| compound | symmetry | case | functional | result |
|---|---|---|---|---|
| OsAl | Pm$\bar{3}$m | Os-site Sc (Sc$_{Os}$) | r2SCAN meta-GGA | Bader charge on Sc 1.42 e; local magnetic moment on Sc 0 μ_B; trace of the relaxation volume tensor 8.0 Å³; shortest Sc-Al interatomic distance 2.74 Å; shortest Sc-Os interatomic distance 2.94 Å |
| iridium(IV) oxide (IrO$_2$) | P4$_2$/mnm | Sc diffusion by exchange with a vacancy, replacing iridium, with an iridium-site vacancy as its partner | r2SCAN meta-GGA | Bader atomic charge of scandium in the transition-state configuration 2.12 e; μ(Sc) at the transition state 0 μ_B; defect relaxation volume in the saddle-point configuration 7.7 Å³; d$_{min}$(Sc-O) at the TS 1.99 Å |
| wolfram (W) | Im$\bar{3}$m | Sc diffusion by exchange with a vacancy, replacing tungsten, with a tungsten-site vacancy as its partner | r2SCAN meta-GGA | Q$_{Bader}$(Sc), lowest-energy state 1.44 e; Sc magnetic moment in the lowest-energy configuration 0 μ_B; relaxation volume Ω$_{rel}$ of the lowest-energy state -1.9 Å³; shortest Sc-W distance in the lowest-energy state 2.76 Å |
| 4H-SiC | P63mc | F on C's site next to Sc on Si's site, 4H polytype, charge +2, on the C site with 4 Si at 1.88 to 1.90 Å and the Si site with 4 C at 1.88 to 1.89 Å, atom: Sc with 3 C at 2.08 to 2.14 Å and 1 F at 2.09 Å, part of the defect | r2SCAN meta-GGA | ground-state Bader charge of Sc 1.74 e |